Calculated properties

AgPaS3 (space group Pmc21)
functional: DFT-r2SCAN
imaginary dielectric function ε_2 (interband only) at 0.5 eV: 1.9
imaginary dielectric function ε_2 (interband only) at 0.75 eV: 4.9
imaginary dielectric function ε_2 (interband only) at 1 eV: 9.0
imaginary dielectric function ε_2 (interband only) at 1.25 eV: 12
imaginary dielectric function ε_2 (interband only) at 1.5 eV: 13
imaginary dielectric function ε_2 (interband only) at 2 eV: 10